{"compound": "RuBi3O7", "space_group": "C2221, orthorhombic", "method": "DFT-r2SCAN", "TD-DFT optical penetration depth δp at λ = 30.4 nm [nm]": 14.5, "TD-DFT optical penetration depth δp at λ = 58.4 nm [nm]": 11.5, "reflectance at a wavelength of 30.4 nm from time-dependent density functional theory [%]": 0.75, "reflectance at a wavelength of 58.4 nm from time-dependent density functional theory [%]": 7.2}
{"compound": "AlGa3P4", "space_group": "P-43m, cubic", "method": "DFT-r2SCAN", "TD-DFT optical penetration depth δp at λ = 30.4 nm [nm]": 98.3, "TD-DFT optical penetration depth δp at λ = 58.4 nm [nm]": 37.7, "reflectance at a wavelength of 30.4 nm from time-dependent density functional theory [%]": 0.13, "reflectance at a wavelength of 58.4 nm from time-dependent density functional theory [%]": 5.5}
{"compound": "CoRu", "space_group": "Pmma", "method": "DFT-r2SCAN", "TD-DFT optical penetration depth δp at λ = 30.4 nm [nm]": 18.3, "TD-DFT optical penetration depth δp at λ = 58.4 nm [nm]": 4.9, "reflectance at a wavelength of 30.4 nm from time-dependent density functional theory [%]": 1.16, "reflectance at a wavelength of 58.4 nm from time-dependent density functional theory [%]": 19.0}
{"compound": "FeSi2", "space_group": "Fm-3m", "method": "DFT-r2SCAN", "TD-DFT optical penetration depth δp at λ = 30.4 nm [nm]": 62.6, "TD-DFT optical penetration depth δp at λ = 58.4 nm [nm]": 16.0, "reflectance at a wavelength of 30.4 nm from time-dependent density functional theory [%]": 0.38, "reflectance at a wavelength of 58.4 nm from time-dependent density functional theory [%]": 19.8}
{"compound": "Hg2CuBS4", "space_group": "I-4, tetragonal", "method": "DFT-r2SCAN", "TD-DFT optical penetration depth δp at λ = 30.4 nm [nm]": 23.4, "TD-DFT optical penetration depth δp at λ = 58.4 nm [nm]": 12.3, "reflectance at a wavelength of 30.4 nm from time-dependent density functional theory [%]": 0.50, "reflectance at a wavelength of 58.4 nm from time-dependent density functional theory [%]": 7.6}
{"compound": "FeS2C2N2", "space_group": "C2/m, monoclinic", "method": "DFT-r2SCAN", "TD-DFT optical penetration depth δp at λ = 30.4 nm [nm]": 40.7, "TD-DFT optical penetration depth δp at λ = 58.4 nm [nm]": 12.6, "reflectance at a wavelength of 30.4 nm from time-dependent density functional theory [%]": 0.30, "reflectance at a wavelength of 58.4 nm from time-dependent density functional theory [%]": 8.24}
{"compound": "chalcopyrite InLiSe2", "space_group": "I-42d, tetragonal", "method": "DFT-r2SCAN", "TD-DFT optical penetration depth δp at λ = 30.4 nm [nm]": 65.3, "TD-DFT optical penetration depth δp at λ = 58.4 nm [nm]": 25.6, "reflectance at a wavelength of 30.4 nm from time-dependent density functional theory [%]": 0.07, "reflectance at a wavelength of 58.4 nm from time-dependent density functional theory [%]": 2.6, "ratio of the absorption depth at 30.4 nm to that at 58.4 nm": 2.5}
{"compound": "MoTiN2", "space_group": "Pmmn, orthorhombic", "method": "DFT-r2SCAN", "TD-DFT optical penetration depth δp at λ = 30.4 nm [nm]": 10.5, "TD-DFT optical penetration depth δp at λ = 58.4 nm [nm]": 4.7, "reflectance at a wavelength of 30.4 nm from time-dependent density functional theory [%]": 1.34, "reflectance at a wavelength of 58.4 nm from time-dependent density functional theory [%]": 23.2}
{"compound": "Al2CaSi2", "space_group": "P-3m1, trigonal", "method": "DFT-r2SCAN", "TD-DFT optical penetration depth δp at λ = 30.4 nm [nm]": 47.4, "TD-DFT optical penetration depth δp at λ = 58.4 nm [nm]": 194.1, "reflectance at a wavelength of 30.4 nm from time-dependent density functional theory [%]": 0.51, "reflectance at a wavelength of 58.4 nm from time-dependent density functional theory [%]": 1.5, "ratio of the absorption depth at 30.4 nm to that at 58.4 nm": 0.244}
{"compound": "AlPtMn", "space_group": "P63/mmc, hexagonal", "method": "DFT-r2SCAN", "TD-DFT optical penetration depth δp at λ = 30.4 nm [nm]": 16.5, "TD-DFT optical penetration depth δp at λ = 58.4 nm [nm]": 9.8, "reflectance at a wavelength of 30.4 nm from time-dependent density functional theory [%]": 0.93, "reflectance at a wavelength of 58.4 nm from time-dependent density functional theory [%]": 11.4}
{"compound": "CrGdB4", "space_group": "Pbam, orthorhombic", "method": "DFT-r2SCAN", "TD-DFT optical penetration depth δp at λ = 30.4 nm [nm]": 25.3, "TD-DFT optical penetration depth δp at λ = 58.4 nm [nm]": 10.1, "reflectance at a wavelength of 30.4 nm from time-dependent density functional theory [%]": 1.46, "reflectance at a wavelength of 58.4 nm from time-dependent density functional theory [%]": 14.9}
{"compound": "FeMgCa3NaSi4O14", "space_group": "P1, triclinic", "method": "DFT-r2SCAN", "TD-DFT optical penetration depth δp at λ = 30.4 nm [nm]": 19.0, "TD-DFT optical penetration depth δp at λ = 58.4 nm [nm]": 9.3, "reflectance at a wavelength of 30.4 nm from time-dependent density functional theory [%]": 1.16, "reflectance at a wavelength of 58.4 nm from time-dependent density functional theory [%]": 7.4}